Simulation summary

Calculations on barium cyanamide (space group R-3m) with DFT-r2SCAN yield an electron effective mass for density of states calculations of 0.587 m0, a minimum directional electron effective mass of 0.585 m0, a largest principal value of the conduction-band effective mass tensor of 0.61 m0, a minimum same-k energy spacing from the lowest conduction band to the next near the conduction band minimum of 2.81 eV, a m*_DOS,h of 5.289 m0 and a hole effective mass in the lightest direction of 0.83 m0.
Calculations on VO(AsO4) (space group P4/n) with r2SCAN+rVV10 yield an electron effective mass for density of states calculations of 12.73 m0, a minimum directional electron effective mass of 7.89 m0, a largest principal value of the conduction-band effective mass tensor of 10.07 m0, an energy of the next band above the CBM at the same k-point, relative to the CBM of 0.08 eV, a m*_DOS,h of 7.67 m0 and a hole effective mass in the lightest direction of 4.68 m0.
With DFT-r2SCAN, we obtain for CaLu2H4O2 (space group Imm2) an electron effective mass for density of states calculations of 2.94 m0, a minimum directional electron effective mass of 0.63 m0, a largest principal value of the conduction-band effective mass tensor of 4.51 m0, an energy of the next band above the CBM at the same k-point, relative to the CBM of 2.16 eV, a m*_DOS,h of 0.74 m0 and a hole effective mass in the lightest direction of 0.63 m0.
Calculations on CaGeI4 (space group Pmma) with DFT-r2SCAN yield an electron effective mass for density of states calculations of 1.26 m0, a minimum directional electron effective mass of 0.07 m0, an energy of the next band above the CBM at the same k-point, relative to the CBM of 2.11 eV, a m*_DOS,h of 0.55 m0, a hole effective mass in the lightest direction of 0.31 m0 and a maximum eigenvalue of the hole effective-mass tensor of 1.24 m0.
With DFT-r2SCAN, we obtain for beta-cesium tin iodide an electron effective mass for density of states calculations of 0.352 m0, a minimum directional electron effective mass of 0.056 m0, a largest principal value of the conduction-band effective mass tensor of 0.989 m0, an energy of the next band above the CBM at the same k-point, relative to the CBM of 0.23 eV, a m*_DOS,h of 0.086 m0 and a hole effective mass in the lightest direction of 0.074 m0.
Calculations on CaPtO3 (space group Cmcm) with DFT-r2SCAN yield an electron effective mass for density of states calculations of 3.863 m0, a minimum directional electron effective mass of 0.767 m0, a largest principal value of the conduction-band effective mass tensor of 6.413 m0, an energy of the next band above the CBM at the same k-point, relative to the CBM of 0.05 eV, a m*_DOS,h of 7.544 m0 and a hole effective mass in the lightest direction of 1.017 m0.
Calculations on thallium pyrovanadate (space group P-3m1) with DFT-r2SCAN yield an electron effective mass for density of states calculations of 3.74 m0, a minimum directional electron effective mass of 1.32 m0, a largest principal value of the conduction-band effective mass tensor of 8.90 m0, an energy of the next band above the CBM at the same k-point, relative to the CBM of 0.00 eV, a m*_DOS,h of 0.71 m0 and a hole effective mass in the lightest direction of 0.56 m0.
Calculations on thallium bismuth sulfide (space group P6_3/mmc) with r2SCAN+rVV10 yield an electron effective mass for density of states calculations of 0.43 m0, a minimum directional electron effective mass of 0.19 m0, a largest principal value of the conduction-band effective mass tensor of 0.23 m0, an energy of the next band above the CBM at the same k-point, relative to the CBM of 1.16 eV, a m*_DOS,h of 0.24 m0 and a hole effective mass in the lightest direction of 0.24 m0.
With DFT-r2SCAN, we obtain for LuCuSe2 (space group P3m1) an electron effective mass for density of states calculations of 3.104 m0, a minimum directional electron effective mass of 0.489 m0, a largest principal value of the conduction-band effective mass tensor of 7.433 m0, an energy of the next band above the CBM at the same k-point, relative to the CBM of 1.69 eV, a m*_DOS,h of 1.224 m0 and a hole effective mass in the lightest direction of 0.68 m0.
With r2SCAN+rVV10, we obtain for GeP2Br2 (space group P2_1) an electron effective mass for density of states calculations of 0.76 m0, a minimum directional electron effective mass of 0.21 m0, a largest principal value of the conduction-band effective mass tensor of 13.42 m0, an energy of the next band above the CBM at the same k-point, relative to the CBM of 0.43 eV, a m*_DOS,h of 1.60 m0 and a hole effective mass in the lightest direction of 0.17 m0.
With r2SCAN+D4, we obtain for Li2BiO2(OH) (space group P2_1/m) an electron effective mass for density of states calculations of 1.45 m0, a minimum energy separation to the next conduction band for states near the CBM of 0.04 eV, a minimum directional electron effective mass of 0.30 m0, a largest principal value of the conduction-band effective mass tensor of 49.44 m0, an energy of the next band above the CBM at the same k-point, relative to the CBM of 0.20 eV and a m*_DOS,h of 1.40 m0.
Calculations on double perovskite Sr2ZnTeO6 (space group I4/m) with r2SCAN+rVV10 yield an electron effective mass for density of states calculations of 0.35 m0, a minimum directional electron effective mass of 0.33 m0, a largest principal value of the conduction-band effective mass tensor of 0.37 m0, an energy of the next band above the CBM at the same k-point, relative to the CBM of 3.68 eV, a m*_DOS,h of 3.20 m0 and a hole effective mass in the lightest direction of 1.72 m0.
Calculations on Sn3O4 (space group P21/c) with r2SCAN+rVV10 yield an electron effective mass for density of states calculations of 1.04 m0, a minimum directional electron effective mass of 0.29 m0, a largest principal value of the conduction-band effective mass tensor of 1.13 m0, an energy of the next band above the CBM at the same k-point, relative to the CBM of 1.01 eV, a m*_DOS,h of 3.70 m0 and a hole effective mass in the lightest direction of 1.24 m0.
Calculations on Cr2Se2S (space group C2/m) with DFT-r2SCAN yield an electron effective mass for density of states calculations of 2.79 m0, a minimum directional electron effective mass of 0.21 m0, a largest principal value of the conduction-band effective mass tensor of 21.04 m0, an energy of the next band above the CBM at the same k-point, relative to the CBM of 0.48 eV, a m*_DOS,h of 0.80 m0 and a hole effective mass in the lightest direction of 0.30 m0.
Calculations on demicheleite-(Cl) (bismuth sulfochloride) with DFT-r2SCAN yield an electron effective mass for density of states calculations of 1.14 m0, a smallest principal electron effective mass from r2SCAN of 0.32 m0, a largest principal value of the conduction-band effective mass tensor of 1.78 m0, an energy of the next band above the CBM at the same k-point, relative to the CBM of 0.48 eV, a m*_DOS,h of 1.53 m0 and a hole effective mass in the lightest direction of 0.52 m0.
With DFT-r2SCAN, we obtain for Cs2AgSbCl6 double perovskite (space group Fm-3m) an electron effective mass for density of states calculations of 0.93 m0, a minimum directional electron effective mass of 0.37 m0, a largest principal value of the conduction-band effective mass tensor of 0.37 m0, an energy of the next band above the CBM at the same k-point, relative to the CBM of 2.05 eV, a m*_DOS,h of 1.19 m0 and a hole effective mass in the lightest direction of 0.44 m0.